Q: What does RPBE on rescaled r²SCAN geometries give for a free-standing 0.72 nm thick (110) film of Sc-Al compound ScAl (Pm-3m, no. 221) (thickness of 3 atomic planes)?
A: The N(EF) is 1.10 states/(eV atom).

Task: estimate the transition-state theory with Eckart tunneling on CCSD(T)//ωB97X-D3(BJ) result for the gas-phase ligand exchange AlH2(CH3) + SiH4 → AlH3 + SiH3CH3 (remark: not checked against measurements).
Answer: log10(k∞/cm³ molecule⁻¹ s⁻¹) at 100 °C -27.6, log10(k∞/cm³ molecule⁻¹ s⁻¹) at 200 °C -24.6, log10(k∞/cm³ molecule⁻¹ s⁻¹) at 300 °C -22.6 and log10(k∞/cm³ molecule⁻¹ s⁻¹) at 400 °C -21.2